First-principles data

Within HSE06, CaYRh₂(110) (P4/mmm) (7.1 Å film) (remark: doubtful: it includes the strain energy of another functional's geometry) is found to have a surface formation energy of 1.27 J/m^2.
The (010) surface of Au6Ag2Ge (Cmmm) (21.1 Å film) was studied in HISS (remark: doubtful: it includes the strain energy of another functional's geometry), where its surface formation energy equals 0.97 J/m^2.
CaTl₂Br₄(001) (C2/m) (15.8 Å film) was studied in r2SCAN+SOC (remark: doubtful: it includes the strain energy of another functional's geometry), where its surface formation energy equals 0.08 J/m^2.
Within PET-OMAD-S (machine-learned potential), the (101) surface of WPt5Zn4 (P4/mmm) (11.0 Å film) is found to have a surface formation energy of 2.08 J/m^2.
Within PBEsol, LaAu₂Ag₂(100) (I4/mmm) (10.0 Å film) is found to have a surface formation energy of 1.15 J/m^2.
The (001) surface plane of gallium(I) tetrachloroaluminate (GaAlCl₄) (P2₁/c) (9.4 Å film) was studied in vdW-DF3-opt2 (remark: doubtful: it includes the strain energy of another functional's geometry), where its surface formation energy equals 0.15 J/m^2.
Within r2SCAN, the (110) surface plane of strontium stannate (SrSnO₃) (Cmcm) (6.1 Å film) is found to have a surface formation energy of 1.20 J/m^2.
Within HISS+SOC, the (010) surface of Ag2HgSiSe3Te (Cm) (4.2 Å film) (remark: doubtful: it includes the strain energy of another functional's geometry) is found to have a surface formation energy of 0.28 J/m^2.
The (110) surface of RuPt (P4/nmm) (5.7 Å film) was studied in PBEsol, where its surface formation energy equals 2.88 J/m^2.
AuSn₅P₄(100) (I4/mmm) (7.8 Å film) was studied in LDA (remark: doubtful: it includes the strain energy of another functional's geometry), where its surface formation energy equals 0.75 J/m^2.
YSc₂Pd₄In(101̄0) (R3̄m) (5.4 Å film) was studied in PBEsol, where its surface formation energy equals 1.35 J/m^2.
Within HSE06, Mg₂NiAg(110) (P4/mmm) (6.5 Å film) (remark: doubtful: it includes the strain energy of another functional's geometry) is found to have a surface formation energy of 1.05 J/m^2.
Within AM05, LaTi₂Rh₂(100) (I4/mmm) (8.5 Å film) (remark: doubtful: it includes the strain energy of another functional's geometry) is found to have a surface formation energy of 1.80 J/m^2.
The (001) surface of ε-Ti2N (P42/mnm) (6.0 Å film) was studied in r2SCAN, where its surface formation energy equals 2.85 J/m^2.
Ti₂Nb₅Mo(100) (I4/mmm) (9.1 Å film) was studied in PET-MAD-S 1.6 (machine-learned potential), where its surface formation energy equals 2.19 J/m^2.
Within PBEsol, Ba₂NF(101̄0) (R3̄m) (8.0 Å film) is found to have a surface formation energy of 0.67 J/m^2.
The (101) surface of WRh (P4/mmm) (4.5 Å film) was studied in r2SCAN, where its surface formation energy equals 2.59 J/m^2.
Np₂Pt₂In(100) (P4/mbm) (7.6 Å film) was studied in r2SCAN (remark: not the ground state; doubtful: it includes the strain energy of another functional's geometry), where its surface formation energy equals 1.35 J/m^2.
Within HSE06, WRuCu₂Al₆(010) (Amm2) (6.4 Å film) (remark: doubtful: it includes the strain energy of another functional's geometry) is found to have a surface formation energy of 1.45 J/m^2.
The (11-20) surface of MgCuAs (P3m1) (6.2 Å film) was studied in AM05 (remark: doubtful: it includes the strain energy of another functional's geometry), where its surface formation energy equals 0.90 J/m^2.
Within LDA, Ba₂AgAuAs₂(112̄0) (P6̄m2) (9.1 Å film) (remark: doubtful: it includes the strain energy of another functional's geometry) is found to have a surface formation energy of 0.83 J/m^2.
Ba₃Rh(110) (Cmcm) (12.2 Å film) was studied in SOGGA (remark: doubtful: it includes the strain energy of another functional's geometry), where its surface formation energy equals 0.55 J/m^2.
BaZnIn₄(110) (Cmcm) (4.5 Å film) was studied in LDA (remark: doubtful: it includes the strain energy of another functional's geometry), where its surface formation energy equals 0.82 J/m^2.
The (10-11) surface of CaSnO3 (R-3) (18.2 Å film) was studied in SevenNet-0 (machine-learned potential), where its surface formation energy equals 1.22 J/m^2.